Calculated properties

Task: estimate the ωB97M-V//ωB97X-D3(BJ) result for the reactant complex of the gas-phase protolysis Sc(Me-amd)Cp2 + N2H4 → Sc(NH2NH)Cp2 + HMe-amd (singlet; HMe-amd: N,N'-dimethylacetamidine, Me-amd: N,N'-dimethylacetamidinate) (remark: not checked against measurements).
Answer: enthalpy at 298 K relative to the separated reactants -41.0 kJ/mol

Task: estimate the PW6B95-D3(BJ)//ωB97X-D3(BJ) result for the product complex of the gas-phase protolysis Nb((CH3)3CN)(N(CH3)2)3 + (CH3)3CNH2 → Nb((CH3)3CNH)((CH3)3CN)(N(CH3)2)2 + HN(CH3)2 (singlet state) (remark: not checked against measurements).
Answer: enthalpy at 298 K relative to the separated reactants -29.9 kJ/mol

Task: estimate the PW6B95-D3(BJ)//ωB97X-D3(BJ) result for the MoO2I2·(CH3)2NNH2 reactant complex preceding gas-phase protolysis to MoO2(CH3N(CH3)NH)I + HI (singlet state) (remark: not checked against measurements).
Answer: enthalpy at 298 K relative to the separated reactants -72.0 kJ/mol

Task: estimate the r2SCAN-D4//ωB97X-D3(BJ) result for the reactant complex of the gas-phase addition WOF4 + SiH3N(CH3)2 → W(N(CH3)2)(SiH3O)F4 (singlet) (remark: not checked against measurements).
Answer: enthalpy at 298 K relative to the separated reactants -55.9 kJ/mol

Q: What does PW6B95-D3(BJ)//ωB97X-D3(BJ) give for an intermediate of the gas-phase silylation Cu(dmap)2 + SiH2Cl2 → Cu(SiHCl2)(dmap) + Hdmap (doublet, whose only reacting bonds are the old Cu-O and the new H-O; Hdmap: 1-dimethylamino-2-propanol, dmap: 1-dimethylamino-2-propoxide) (remark: not checked against measurements)?
A: The enthalpy at 298 K relative to the separated reactants is 33.5 kJ/mol.

Task: estimate the PBE0-D3(BJ)//ωB97X-D3(BJ) result for the reactant complex of the gas-phase reaction Mo(MeCp)(CO)2(NO) + Si(NH2)4 → Mo(NHSi(NH2)3)(CO)2(NO) + MeCpH (singlet; second reactant: a molecular model of an amino group; surface modeled: silicon nitride; MeCpH: 1-methylcyclopentadiene) (remark: not checked against measurements).
Answer: enthalpy at 298 K relative to the separated reactants -23.9 kJ/mol

Task: estimate the PW6B95-D3(BJ)//ωB97X-D3(BJ) result for an intermediate in the insertion reaction WF6 + SiHCl → W(SiHClF)F5 in the gas phase (singlet state, off-pathway, with both old and new bonds present) (remark: not checked against measurements).
Answer: enthalpy at 298 K relative to the separated reactants -55.7 kJ/mol

Task: estimate the ωB97M-V//ωB97X-D3(BJ) result for the product complex of the gas-phase reaction Ru(dmpd)2 + SiH(NH2)3 → RuH(dmpd) + Si(NH2)3(CH(C(CH2)(CH3))2) (singlet; second reactant: a molecular model of a hydride on nitride; surface modeled: silicon nitride; dmpd: 2,4-dimethylpentadienyl) (remark: not checked against measurements).
Answer: enthalpy at 298 K relative to the separated reactants -7.7 kJ/mol

Task: estimate the PBE0-D3(BJ)//ωB97X-D3(BJ) result for the reactant complex of the gas-phase abstraction MoH2(EtCp)2 + CH3 → MoH2(cyclo[C(CH2CH2)CHCHCHCH])(EtCp) + CH4 (multiplicity: doublet) (remark: not checked against measurements).
Answer: enthalpy at 298 K relative to the separated reactants -2.4 kJ/mol

Task: estimate the ωB97M-V//ωB97X-D3(BJ) result for the complex of VCl3 with CH3Cl produced in the gas-phase abstraction reaction between VCl4 and CH3 (multiplicity = 3) (remark: not checked against measurements).
Answer: enthalpy at 298 K relative to the separated reactants -177.7 kJ/mol

Q: What does r2SCAN-D4//ωB97X-D3(BJ) give for an intermediate formed when Nb(CH3O)5 undergoes gas-phase ligand exchange with AlCl3 to yield Nb(CH3O)4Cl and Al(CH3O)Cl2 (S = 0, new bonds formed and old bonds not yet broken) (remark: not checked against measurements)?
A: The enthalpy at 298 K relative to the separated reactants is -206.4 kJ/mol.

Q: What does PBE0-D3(BJ)//ωB97X-D3(BJ) give for the product complex of the gas-phase oxygen transfer IrCl(CO)2 + N2O → IrOCl(CO)2 + N2 (singlet state) (remark: not checked against measurements; strong spin-orbit coupling is left out)?
A: The enthalpy at 298 K relative to the separated reactants is -34.9 kJ/mol.

Q: What does PW6B95-D3(BJ)//ωB97X-D3(BJ) give for the product complex for the gas-phase ligand-exchange reaction TiH2Cl2 + SiH4 → TiH3Cl + SiH3Cl (singlet state) (remark: not checked against measurements)?
A: The enthalpy at 298 K relative to the separated reactants is 75.6 kJ/mol.

Task: estimate the r2SCAN-D4//ωB97X-D3(BJ) result for the prereactive complex in the gas-phase abstraction reaction of F atoms with Al(C2H5)3 forming Al(CH3CH)(C2H5)2 and HF (multiplicity: doublet) (remark: not checked against measurements).
Answer: enthalpy at 298 K relative to the separated reactants -414.7 kJ/mol

Task: estimate the ωB97M-V//ωB97X-D3(BJ) result for the association complex formed by TaH2F3 and SiH4 in the gas phase before they exchange ligands to yield TaH3F2 and SiH3F (singlet state) (remark: not checked against measurements).
Answer: enthalpy at 298 K relative to the separated reactants -28.5 kJ/mol

Task: estimate the r2SCAN-D4//ωB97X-D3(BJ) result for the reactant complex of the gas-phase protolysis Ni(EtCp)2 + N2H4 → Ni(NH2NH)(EtCp) + EtCpH (triplet; EtCpH: 1-ethylcyclopentadiene) (remark: not checked against measurements).
Answer: enthalpy at 298 K relative to the separated reactants -14.6 kJ/mol